Computed values

Calculations on the gas-phase insertion pathway from GeH4 + GeH2 to GeH3GeH3 with ωB97X-D3(BJ) yield a ΔS_r(T = 298 K, P = 1 bar) of -140.0 J/(mol K) and a ΔZPE of reaction of 14.9 kJ/mol.
Calculations on CCCHCC/NiAl(110) with mixed Al/Ni termination with optB88-vdW//rev-vdW-DF2 (remark: the same calculation in rev-vdW-DF2 missed its lab check) yield a formation energy (reference species: CH4(g), H2(g)) of 8.46 eV.
Calculations on a +2 charged peroxide defect (self-trapped holes) in amorphous indium gallium zinc oxide (In:Ga:Zn = 3:2:1) (on atoms up to a few Å from a valence-band-edge O atom initially bound to Ga at 1.80 Å, Zn at 2.03 Å and In at 2.11 Å) with DFT-r2SCAN (remark: a learned potential made the glass; not checked against measurements, and a related check on crystals missed; one site in one model; the holes would rather be in the valence band) yield a charge-state transition level (2+/0) under the CBM of 1.49 eV and a charge-state transition level (2+/0) referenced to the VBM of -0.39 eV.
With r²SCAN+rVV10, we obtain for the polar Pca2₁ phase of ZrO2 doped with N on 3.12% of anion sites and compensated by vacancies on 1.56% of O sites (homogeneous switching, Pca2_1 → Pbcm → Pca2_1 with O crossing the cation planes, stress-free Zr32O61N2 cell) an average relative displacement of anions and cations on polarization reversal of 0.714 angstrom and an effective charge of an anion over its travel of -2.01 e.
With HSE06 + Boltzmann transport with a constant mean free path, we obtain for Li2PdIn in F-43m (r2SCAN structure) (remark: the same calculation in r2SCAN missed its lab check; the mean Hall coefficient's sign depends on the scattering that is assumed) a weak-field ordinary Hall coefficient at 295 K of -0.045 ×10⁻¹⁰ m³/C.
With rev-vdW-DF2, we obtain for dissociation of adsorbed BBB into B2* and B* on Si-terminated t-MoSi2(112) (tetragonal) (remark: the saddle has no imaginary mode on a rigid slab; the surface itself rearranges; the barrier may be too low, as DFT didn't follow the whole path) a stretched B–B distance of the dissociating bond in the transition state of 2.92 angstrom, a transition-state net Bader charge of the adsorbate of -3.17 e and a ZPE correction to the forward barrier of -0.01 eV.
With rev-vdW-DF2, we obtain for cyclo[CH(O)CHCHCHCH](ads) + O(ads) → cyclo[CCH(O)CHCHCH](ads) + OH(ads) on Rh(211) (remark: this method missed its lab check) an energy barrier measured from the isolated adsorbed reactants of 1.42 eV.
With r²SCAN+rVV10, we obtain for a freestanding Hf0.5Zr0.5O2 membrane with (101) faces and 8 cation layers, derived from the polar oIII polymorph (Pca2_1) (polar along c, Hf and Zr ordered in alternate layers, positive face carrying 1 extra NH2⁻ and negative face 1 extra H⁺ per 37 Å²) (remark: not checked against measurements) an average cation Bader charge in cation layer 1 (counted from the positive polar surface) of 2.60 e, an average cation Bader charge in cation layer 2 (counted from the positive polar surface) of 2.64 e, an average cation Bader charge in cation layer 3 (counted from the positive polar surface) of 2.67 e, an average cation Bader charge in cation layer 4 (counted from the positive polar surface) of 2.67 e, an average cation Bader charge in cation layer 5 (counted from the positive polar surface) of 2.67 e and an average cation Bader charge in cation layer 6 (counted from the positive polar surface) of 2.67 e.
With DFT-r2SCAN, we obtain for a free-standing [001] nanowire (d = 1.91 nm) of tetragonal copper dialuminide (CuAl2) in I4/mcm, #140 (96 atoms/cell, cell formula Al64Cu32, 300 K, I ∥ wire axis, site-projected within atomic spheres) (remark: the k-mesh may miscount a channel) a ballistic conductance fraction at undercoordinated sites of 32.0 %.
Calculations on an O atom (bonded to 1 Ga and 2 Zn; 3.43 Å from the defect) at interstitial H (charge -1; as a hydroxyl; nearest metals Zn at 2.3 Å, Zn at 2.5 Å, Zn at 2.6 Å, In at 2.9 Å and Zn at 2.9 Å) in amorphous oxide with a metal composition of In:Ga:Zn = 1:1:2 with DFT-r2SCAN (remark: such values missed their lab check; a learned potential made the glass; it may ionize in a larger cell; metals trap two of the electrons, and in HSE06 such forms are almost never as stable as charge +1; includes a lasting rearrangement of the glass) yield a C_Q (e²qQ/h) of ¹⁷O of 4.72 MHz and a η_Q of 0.43.
With RPBE//rev-vdW-DF2, we obtain for the reaction RuCp2* → Ru(cyclo[CCHCHCHCH])(Cp)* + H* on Ru/Si-terminated CsCl-type RuSi(110) (remark: this method puts whole depositions too far uphill) a ΔE_r (each adsorbed species calculated separately) of 0.08 eV.
Calculations on a pair of neutral N and Ag atoms in vacuum (classical trajectories on the repulsive branch of the lowest potential curve found, at the stated c.m. energy) with scalar-relativistic CCSD(T) (remark: not checked against measurements) yield a momentum-transfer cross section at 100 eV of 2.60 Å², a momentum-transfer cross section at 300 eV of 1.55 Å², a momentum-transfer cross section at 1000 eV of 0.785 Å² and a momentum-transfer cross section at 3000 eV of 0.351 Å².
Calculations on the post-reaction complex for the gas-phase ligand metathesis MoBr4 + AlH3 → MoHBr3 + AlH2Br (on the triplet surface) with ωB97X-D3(BJ) yield a r_Al–Br (bond formed during the reaction) of 2.25 angstrom and a MBO(Al–Br) for the bond formed during the reaction of 1.18.
With RPBE//rev-vdW-DF2, we obtain for MoOCl4(ads) → MoOCl3(ads) + Cl(ads) on Mo(110) at an O precoverage of 5.3 nm⁻² (slab area 1.12 × 10⁻¹⁴ cm² per cell) (remark: it may split as it lands; the layer rearranges into a higher form than its reference, and a lower one may exist; the top lies below the separated reactants or products) an E_TS − E(separately adsorbed products) of 0.76 eV.
Calculations on a Ga atom (with a share of the trapped electrons; neighbours O at 1.88, 1.89 and 1.94 Å; nearest metal Zn at 2.75 Å; 1.46 Å from the defect) at an O vacancy (charge 0; the missing O was bonded to 2 In, 1 Ga and 1 Zn; nearest metals Ga at 1.5 Å, In at 1.9 Å, Zn at 2.0 Å, In at 2.6 Å and Ga at 3.0 Å) in amorphous oxide with a metal composition of In:Ga:Zn = 3:1:2 with DFT-r2SCAN (remark: such values missed their lab check; a learned potential made the glass) yield a quadrupole interaction constant C_Q of the ⁷¹Ga nucleus of 10.8 MHz and a η_Q of 0.87.
With r²SCAN ΔSCF on HSE06 geometries, we obtain for an O atom (bonded to 1 Al at 1.87 Å and 2 Ga at 1.96 to 2.01 Å; 0.1 Å from the defect's centre; 1.5 Å into the Al0.25Ga0.75N from the interface at the Ga face (0001) of Al0.25Ga0.75N) at an N vacancy (charge +1; 1.5 Å into the Al0.25Ga0.75N from the interface at the Ga face (0001) of Al0.25Ga0.75N) in a stack of Al2O3/Al0.25Ga0.75N(0001) (remark: atoms' shifts narrowly missed their lab check; one small model of the interface; the glass has partly ordered; includes a wider rearrangement of the stack; atoms move off their sites) a change in the same atom's O 1s binding energy on introducing the defect of 0.40 eV.
With RPBE+D4, we obtain for Co at the coincidence interface of Cu(111) with two sheets of graphene (one solute atom per 0.66 nm², matched at 12:13 surface cells, rotated by 16.1°, graphene strained by -1.5% and -1.5%) (remark: not checked against measurements; an idealized interface, with no sites tried inside the graphene) a solute segregation energy to the lowest-energy site from a substitutional site in bulk Cu (negative if bound) of 0.03 eV.
With LC-ωPBE-D3(BJ)/SMD//B3LYP-D4 with no outer waters, we obtain for the formation of [TaCl6]⁻ from [TaCl5(H2O)] and Cl⁻ in water with release of H2O (remark: the same calculation in ωB97M-V/SMD missed its lab check; the method's mean absolute error on like measurements is 8.8 log units) a log10 of the complex formation constant at 25 °C of 11.7.
With transition-state theory on r²SCAN+rVV10, we obtain for the reaction Hf(NMe2)4 → C8H23HfN4* + H* (by C-H scission; Hf(NMe2)4 = tetrakis(dimethylamido)hafnium) at a full inhibitor layer of 3-hexyne (bound by hexyne → C6H9* + H*; 2.6 per nm²) on bare C54-TiSi2(001) (1.57 nm² cell, gas at 10 Pa) (remark: not checked against measurements; a product has no bond to the surface, and might desorb; assumes that the H is carried off; the slab has a lower form; with estimated vibrations) a lg(r_net / s⁻¹) per site, competing pathways excluded, T = 150 °C of -20.7, a lg(r_net / s⁻¹) per site, competing pathways excluded, T = 250 °C of -18.1 and a lg(r_net / s⁻¹) per site, competing pathways excluded, T = 350 °C of -16.4.
Calculations on a pair of neutral Mo and Ba atoms in vacuum (lowest electronic state found, head-on collision, vs. center-of-mass energy) with scalar-relativistic LDA (remark: not checked against measurements) yield an internuclear separation at closest approach for E = 1000 eV of 0.711 angstrom and an internuclear separation at closest approach for E = 3000 eV of 0.512 angstrom.
Calculations on the gas-phase dissociation CF2I2 → CFI2 + F with B2GP-PLYP-D3(BJ)//ωB97X-D3(BJ) (remark: not checked against measurements) yield a BDE at 0 K of 4.61 eV.
Calculations on the reaction cyclo[CCHCHCHCH]* → CHCHCHCHC* on Si-terminated ZrSi2(021) (axes c < a < b) with rev-vdW-DF2 yield a stretched C–C distance of the dissociating bond in the transition state of 2.09 angstrom, a magnitude of the imaginary frequency at the transition state in the rigid-slab approximation of 308 1/cm, a transition-state net Bader charge of the adsorbate of -1.77 e and a ZPE correction to the forward barrier of -0.14 eV.
With PW6B95-D3(BJ) on a saddle from the learned potential OrbMol-v2, we obtain for gas-phase abstraction from SiH3N(CH3)2 by atomic chlorine to form SiH2N(CH3)2 and HCl (remark: not checked against measurements; DFT didn't confirm this saddle) an E_elec(TS) − E_elec(separated reactants) on the doublet surface of -12.3 kJ/mol.
Calculations on a Si atom (bonded to H and 3 N) of intact adsorbed SiH(NMe2)3 on amorphous Al2O3 with 7.2 F per nm² (coverage 0.90 per nm²) with PBEsol ΔSCF on r²SCAN+rVV10 geometries (remark: its lab check passed, but had no case like this; one small patch, and a learned potential made the glass; the surface is metastable, as it has a lower form) yield a binding energy E_b of the silicon 2p3/2 level with respect to the vacuum level of the surface without adsorbates (calibrated to one measured line) of 107.54 eV.